Computed values

| formula | symmetry | system | method | remark | result |
|---|---|---|---|---|---|
| clean TiSi<sub>2</sub>(001) with the C54 structure | - | MoCl5 adsorbed on a full inhibitor layer of butanethiol (bound by BuSH → C4H9S* + H*; 5.1 per nm²), less one molecule per cell,, in-plane cell area 1.57 nm², pressure of the gas 10 Pa | transition-state theory on rev-vdW-DF2//r²SCAN+rVV10 | not checked against measurements; the slab has a lower form; with estimated vibrations | log10 of the equilibrium fractional coverage by the intact molecule, ignoring reactions (400 °C) -1.6 |
| columbium | - | vacancy-assisted diffusion of substitutional Ga on Nb sites, path: the lowest for long-range travel | PBEsol | this method makes the host too soft in shear; an unconfirmed saddle; this method missed its lab check | slope of the migration barrier with tensile biaxial strain in the (110) plane (minimum over orientations) -42 meV/%; slope of the migration barrier with tensile biaxial strain in the (110) plane (maximum over orientations) 22 meV/%; slope of the migration barrier with tensile strain under uniaxial stress along [100] -6 meV/% |
| reaction 4 CoAl(s) + Co(Me-amd)2(g) → 4 AlN(s) + 5 Co(s) + 7/2 C(s) + 9/2 CH4(g) | - | Me-amd: N,N'-dimethylacetamidinate | r²SCAN+rVV10//rev-vdW-DF2 | this method missed its lab check, putting depositions too far uphill | electronic reaction energy -12.93 eV; reaction free energy with each gas at 1 bar (200 °C) -14.71 eV; reaction free energy with each gas at 1 bar (300 °C) -14.99 eV; reaction free energy with each gas at 1 bar (400 °C) -15.27 eV |
| Si-rich antiphase boundary on (0 0 1) with displacement vector 1/3[0 0 -1] in C11b MoSi2 | - | - | LAK + Landauer transport | the same calculation in r2SCAN missed its lab check on pure metals' clean boundaries; sensitive to the cell, as the crystal has few channels | specific resistance 2.89 fΩ m²; mean electron reflection probability 23.0 %; Landauer conductance per area 0.07949 ×10¹⁵ S/m² |
| trinickel silicide | #221 | off-stoichiometric, +0.2 at.% Si | PBEsol + transition-state theory with r²SCAN vibrations | the same calculation in r2SCAN missed its lab check on diffusion in compounds | Arrhenius activation energy at 300 °C of the net-transport (not tracer) diffusivity of Si 2.19 eV; log10 of the net-transport (not tracer) diffusivity of Si in cm²/s at 100 °C -33.4; log10 of the net-transport (not tracer) diffusivity of Si in cm²/s at 300 °C -23.1; log10 of the net-transport (not tracer) diffusivity of Si in cm²/s at 400 °C -20.2 |
| F-43m 3C-SiC with Te impurities filling 3.12% of the C sites (N_Te = 1.5×10²¹ cm⁻³) | - | non-SOC calculation, ordered array of neutral impurities, host at its undoped r2SCAN lattice constants | LAK on r²SCAN geometries | the same calculation in HSE06 missed its lab check | computed change in the band gap (undoped host with as many electrons in jellium) -0.103 eV; optical effective mass (undoped host with as many electrons in jellium) 0.414 m_e; unscreened plasma energy (undoped host with as many electrons in jellium) 3.17 eV |
| gaseous CoCp(NH3) | - | name: ammine(cyclopentadienyl)cobalt | binary-encounter-Bethe (BEB) theory on Hartree-Fock orbitals with an ωB97M-V threshold | not checked against measurements; Hartree-Fock's electronic state may differ from DFT's | peak total electron-impact ionization cross section 16.6 Å²; electron energy at the peak of the ionization cross section 76 eV |
| quartz (silicon(IV) oxide) | #154 | C–vacancy defect pair (C<sub>Si</sub>–V<sub>Si</sub>), q = -4, point group C1 | PBEsol at r²SCAN's lattice | the structure may be metastable in r2SCAN | bond length C-O (the shortest at the defect) 1.209 Å |
| TaNCl<sub>4</sub> on N-terminated ε-TaN(10-11) | - | - | optB88-vdW//rev-vdW-DF2 | the same calculation in rev-vdW-DF2 missed its lab check; some starts fell apart, so it may be short-lived | formation energy (against Ta(s), HCl(g), NH3(g) and H2(g)) -7.70 eV |
| Cu(Me-amd) adsorbed on Cu(111) | - | Me-amd: N,N'-dimethylacetamidinate | RPBE//rev-vdW-DF2 | the same calculation in rev-vdW-DF2 missed its lab check | adsorption energy (negative if bound) -1.47 eV; formation energy (against Cu(s), CH4(g), NH3(g) and H2(g)) 6.50 eV |
| Cl-covered Si(001)-2×1, strained by +3.0% in its plane | - | reaction SiCl2(g) + Cl* → SiCl3* (insertion in a surface bond) at a surface Si atom, 2.51 nm² cell | r²SCAN+rVV10 | not checked against measurements | activation barrier (from the adsorbed state) 0.26 eV; transition-state energy (relative to the separated reactants) -0.01 eV; reverse barrier 1.84 eV; overall barrier (largest rise from any state to a later one) 0.26 eV |
| wurtzite-structured Al<sub>0.86</sub>Sc<sub>0.14</sub>N(0001) thin film with ruthenium (0001) top and bottom electrodes shorted together | - | 8 cation planes thick, ordered alloy with zigzag chains of the rarer cation, hcp Ru strained to fit the film, abrupt single-domain model, at the interface that the polarization points toward | r²SCAN+rVV10 | not checked against measurements | areal density of contacts from the film's Al to the electrode's Ru 19.7 per nm²; shortest length of contacts from the film's Al to the electrode's Ru 2.58 Å; mean length of contacts from the film's Al to the electrode's Ru 2.80 Å; areal density of contacts from the film's N to the electrode's Ru 1.6 per nm²; shortest length of contacts from the film's N to the electrode's Ru 2.59 Å; mean length of contacts from the film's N to the electrode's Ru 2.59 Å |
| HBr on an initially clean (110) surface of NiAl | - | coverage 1.08 per nm², reacted: split into Br (on Al and Ni) and H (on Ni), 1 Br-H bond opened | rev-vdW-DF2 | the same calculation in r2SCAN+rVV10 missed its lab check; other products may be lower | reactive adsorption energy from the gas (negative if exothermic) -1.60 eV |
| L21 Ni<sub>2</sub>TaAl | - | - | r²SCAN | not checked against measurements; the lattice has imaginary phonons at 295 K in one or more functionals | Fermi surface area summed over both spins 25.5 Å⁻²; mean Fermi velocity 4.32 ×10⁵ m/s; density of states at the Fermi level 0.502 states/(eV atom) |
| bare ruthenium(0001) versus amorphous SiO<sub>2</sub>, OH coverage 4.1 nm⁻² | - | initial uptake of tricarbonyl(trimethylenemethane)ruthenium after the inhibitor C6H6 (100 Pa; a full layer wherever it stays), precursor gas at 10 Pa | transition-state theory on r²SCAN+rVV10 (no better than guessing on published processes) | this method missed its lab check on sticking probabilities; first steps on ideal surfaces, not a film's selectivity; one patch of a glass that a learned potential made; the limits are for a further step that takes 1 s or no time; the reference surface relaxed to a lower form; the slab has a lower form; this approach missed its lab check on selectivity; uptake on Ru(0001) is rough | lower limit of log10 of the uptake rate on Ru(0001) over that on SiO2 (250 °C) -6.5; upper limit of log10 of the uptake rate on Ru(0001) over that on SiO2 (250 °C) -5.0 |
| hydroxylated monoclinic ZrO<sub>2</sub>(-111) facet bearing 4.5 bridging OH groups per square nanometer | - | reaction O-H* + HfCl4 → O-HfCl3* + HCl at a full inhibitor layer of aniline (bound by aniline + OH* → C6H6N* + H2O; 2.3 per nm²), supercell area of 1.33 nm² | HSE06-D3(BJ)//r²SCAN+rVV10 | not checked against measurements; the separated products may be too high | reaction energy (from the separated reactants to the separated products) -1.58 eV |
| Ag | Fm-3m | in shear on (001) along [100], other stresses relaxed | RPBE | not checked against measurements | engineering shear strain at the peak stress 10.5 % |
| gaseous MnH(CO)3 | - | name: tricarbonylhydridomanganese | CCSD(T)//ωB97X-D3(BJ) | not checked against measurements; spin-contaminated | anion vertical detachment energy 2.01 eV |
| reaction Rh(CH3C(O)CHC(CH2)O)(acac)* → Rh(acac)* + CH3C(O)CHC(CH2)O* on Si-terminated MnP-type RhSi(011) (axes b < a < c) | - | acac: acetylacetonate | RPBE//rev-vdW-DF2 | this method puts whole depositions too far uphill | reaction energy (each species adsorbed separately) -1.05 eV |
| amorphous-phase InGaZnO<sub>4</sub> | - | Ga atom (bonded to 4 O; 2.71 Å from the defect) at an O vacancy (charge +2; the missing O was bonded to 1 In and 2 Ga; nearest metals In at 2.1 Å, Ga at 2.6 Å, Ga at 2.7 Å, Ga at 2.8 Å and Zn at 3.0 Å) | LAK on r²SCAN geometries | such values missed their lab check; a learned potential made the glass; includes a lasting rearrangement of the glass | quadrupole coupling C_Q of ⁷¹Ga 25.7 MHz |
| loss of one Br atom from adsorbed SiBrI to the surface, forming SiI* and Br*, on Si-terminated WSi<sub>2</sub>(112) in the tetragonal phase | - | - | harmonic transition-state theory on optB88-vdW//rev-vdW-DF2 | the same calculation in rev-vdW-DF2 missed its lab check on barriers | log10 of the forward rate constant in s⁻¹ (200 °C) 9.3; log10 of the forward rate constant in s⁻¹ (300 °C) 9.8; log10 of the forward rate constant in s⁻¹ (400 °C) 10.2; log10 of the backward rate constant in s⁻¹ (300 °C, per site at unit coverages) 7.0 |
| the reaction Ru(chd)(CO)2* → Ru(CO)2* + chd* on Ru/Si-terminated CsCl-type RuSi(110) | - | chd: 1,3-cyclohexadiene | harmonic transition-state theory on RPBE//rev-vdW-DF2 | - | log10 of the forward rate constant in s⁻¹ (200 °C) -2.1; log10 of the forward rate constant in s⁻¹ (300 °C) 0.5; log10 of the forward rate constant in s⁻¹ (400 °C) 2.4; log10 of the backward rate constant in s⁻¹ (300 °C, per site at unit coverages) 2.3 |
| [Ga(C<sub>7</sub>H<sub>3</sub>NO<sub>4</sub>)(H<sub>2</sub>O)<sub>3</sub>]+ in aqueous media | - | octahedral, singlet, ligand bound by 2 carboxyl O and 1 ring N; ligand, in any protonation state: dipicolinate | B3LYP-D4/C-PCM with 12 explicit outer waters | - | mean bond length from Ga to the ligand's ring N 2.013 Å; mean bond length from Ga to the ligand's carboxyl O 2.031 Å; mean bond length from Ga to water 1.981 Å; number of hydrogen bonds donated to the outer waters 6; number of hydrogen bonds accepted from the outer waters 5 |
| gas-phase reaction Nb(N(CH3)2)5 → Nb(CH3NCH2)(N(CH3)2)3 + HN(CH3)2 | - | - | CCSD(T)//PBE0-D3(BJ) | the same calculation in ωB97M-V missed its lab check on main-group barriers | activation enthalpy at 298 K (one step) 131.1 kJ/mol |
| β-TiCu<sub>4</sub> | - | r²SCAN meta-GGA geometry, axes labelled c, a, b from longest to shortest | LAK + Boltzmann transport with a constant relaxation time | the same calculation in r2SCAN missed its lab check on Hall coefficients for a constant mean free path; a component's sign depends on the scattering that is assumed | ordinary weak-field Hall coefficient at 295 K (negative if electron-like) (field along a) -3.95 ×10⁻¹⁰ m³/C; ordinary weak-field Hall coefficient at 295 K (negative if electron-like) (field along b) -2.42 ×10⁻¹⁰ m³/C; ordinary weak-field Hall coefficient at 295 K (negative if electron-like) (field along c) -2.19 ×10⁻¹⁰ m³/C; ordinary weak-field Hall coefficient at 295 K (negative if electron-like) (averaged over directions) -2.86 ×10⁻¹⁰ m³/C |
| surface-hydroxylated m-HfO<sub>2</sub>(-111) (2.3 OH_t and 2.3 OH_br per nm²) | - | N atom (bonded to 2 C and Si; accepting an H bond from O) of intact adsorbed SiMe2(NMe2)2, areal coverage of 0.76 per square nanometer | HSE06 ΔSCF on r²SCAN+rVV10 geometries | not checked against measurements | core-level N 1s binding-energy shift (relative to N bonded to 2 C and Si in gaseous SiMe2(NMe2)2) 0.16 eV |
| bare TiN(100) | - | ordered monolayer of the thiol C2H6S (R-SH → RS* + ½ H2, R = ethyl) | rev-vdW-DF2 | not checked against measurements; a small difference, which magnifies errors | reaction energy per added molecule (on going from 3.20 to 3.74 per nm², negative if favourable) -1.2 eV; reaction energy per added molecule (on going from 3.74 to 4.48 per nm², negative if favourable) -1.3 eV |
| wurtzite AlN | P63mc | Ni on Al's site, net spin 2 μB at charge +1 and 3 μB at charge 0 | HSE06 | such barriers missed their lab check, and real ones can be far lower | classical capture barrier from the configuration-coordinate curves (hole capture at charge 0) 0.05 eV; Marcus capture barrier (hole capture at charge 0) 0.05 eV |
| reaction Mo(PhEt)2(g) + 2 chd(g) → Mo(s) + 2 cyclo[C(CHCH2)CHCHCHCHCH](g) + 2 cyclo[CH2CH2CH2CH2CHCH](g) | - | PhEt: ethylbenzene, chd: 1,3-cyclohexadiene | r²SCAN+rVV10//rev-vdW-DF2 | this method missed its lab check, putting depositions too far uphill | electronic reaction energy -1.20 eV; reaction free energy with each gas at 1 bar (200 °C) -2.11 eV; reaction free energy with each gas at 1 bar (300 °C) -2.31 eV; reaction free energy with each gas at 1 bar (400 °C) -2.49 eV |
| post-reactive complex for Co(CH<sub>2</sub>CHCH<sub>2</sub>)(CO)<sub>3</sub> + SiH<sub>2</sub>Cl<sub>2</sub> → CoCl(CO)<sub>3</sub> + SiH<sub>2</sub>ClCH<sub>2</sub>CHCH<sub>2</sub> (ligand exchange, gas phase) | - | spin singlet | PW6B95-D3(BJ)//ωB97X-D3(BJ) | not checked against measurements | enthalpy at 298 K relative to the separated reactants 18.8 kJ/mol |
| Al on the Hf sublattice at the 180° domain boundary on (010) in polar orthorhombic HfO<sub>2</sub> (Pca2_1, No. 29) | - | with the tetragonal pattern reversed and the polar layers in register, which is locally Pbca, at -2% biaxial strain across the polar axis, charge -1, defect at (0, 0, 0) of the non-polar parent's cell, one defect per 52 Å² of wall, wall moving with oxygen crossing the cation plane | PBEsol on r²SCAN+rVV10 geometries | not checked against measurements | barrier for the same area of wall without the defect 0.724 eV |
| pair of neutral P and Fe atoms in vacuum | - | lowest-energy state found, with respect to the isolated atoms | scalar-relativistic MP2 | not checked against measurements; less sure, as one determinant describes the pair poorly | interaction energy (2 Å apart) -1.015 eV |